{"formula": "CaVP2O7", "sg": "P-1", "xc": "r²SCAN+U", "r2SCAN+U BTE phonon MFP at 50% thermal conductivity accumulation at room temperature [nm]": 8.8, "four-phonon contribution to the total scattering rate of heat-carrying phonons at room temperature (BTE, r2SCAN+U) [%]": 13.8}
{"formula": "Cu2FeO4", "sg": "Imma", "xc": "r²SCAN+U", "r2SCAN+U BTE phonon MFP at 50% thermal conductivity accumulation at room temperature [nm]": 65.8, "four-phonon contribution to the total scattering rate of heat-carrying phonons at room temperature (BTE, r2SCAN+U) [%]": 8.9}
{"formula": "SrFe2(SeO3)4", "sg": "P2/m", "xc": "r²SCAN+U", "r2SCAN+U BTE phonon MFP at 50% thermal conductivity accumulation at room temperature [nm]": 26.3, "four-phonon contribution to the total scattering rate of heat-carrying phonons at room temperature (BTE, r2SCAN+U) [%]": 13.5}
{"formula": "braunite (Mn7SiO12)", "xc": "r²SCAN+U", "r2SCAN+U BTE phonon MFP at 50% thermal conductivity accumulation at room temperature [nm]": 25.9, "four-phonon contribution to the total scattering rate of heat-carrying phonons at room temperature (BTE, r2SCAN+U) [%]": 10.0}
{"formula": "Na2CuF4", "sg": "P21/c", "xc": "r²SCAN+U", "r2SCAN+U BTE phonon MFP at 50% thermal conductivity accumulation at room temperature [nm]": 6.5, "four-phonon contribution to the total scattering rate of heat-carrying phonons at room temperature (BTE, r2SCAN+U) [%]": 15.7}
{"formula": "zinc cobalt oxide (Zn4CoO5)", "sg": "P3m1", "xc": "r²SCAN+U", "r2SCAN+U BTE phonon MFP at 50% thermal conductivity accumulation at room temperature [nm]": 89.6, "four-phonon contribution to the total scattering rate of heat-carrying phonons at room temperature (BTE, r2SCAN+U) [%]": 15.0}
{"formula": "Y6Cu11O24", "sg": "P-1", "xc": "r²SCAN+U", "r2SCAN+U BTE phonon MFP at 50% thermal conductivity accumulation at room temperature [nm]": 88.6, "four-phonon contribution to the total scattering rate of heat-carrying phonons at room temperature (BTE, r2SCAN+U) [%]": 2.9}
{"formula": "MnFeSiO4", "sg": "Pnma", "xc": "r²SCAN+U", "r2SCAN+U BTE phonon MFP at 50% thermal conductivity accumulation at room temperature [nm]": 16.1, "four-phonon contribution to the total scattering rate of heat-carrying phonons at room temperature (BTE, r2SCAN+U) [%]": 10.0}
{"formula": "barium nickel uranium oxide (Ba2NiUO6)", "sg": "Fm-3m", "xc": "r²SCAN+U", "r2SCAN+U BTE phonon MFP at 50% thermal conductivity accumulation at room temperature [nm]": 8.9, "four-phonon contribution to the total scattering rate of heat-carrying phonons at room temperature (BTE, r2SCAN+U) [%]": 12.0, "normalised phonon thermal conductivity κ_ph/κ_ph,bulk at grain size d = 50 nm and T = 300 K (r2SCAN+U) [%]": 72.6}
{"formula": "double perovskite Ba2MnMoO6", "xc": "r²SCAN+U", "r2SCAN+U BTE phonon MFP at 50% thermal conductivity accumulation at room temperature [nm]": 9.1, "four-phonon contribution to the total scattering rate of heat-carrying phonons at room temperature (BTE, r2SCAN+U) [%]": 13.6}
{"formula": "magnesium vanadium oxide (MgV2O4)", "sg": "I41/a", "xc": "r²SCAN+U", "r2SCAN+U BTE phonon MFP at 50% thermal conductivity accumulation at room temperature [nm]": 146.3, "four-phonon contribution to the total scattering rate of heat-carrying phonons at room temperature (BTE, r2SCAN+U) [%]": 3.2}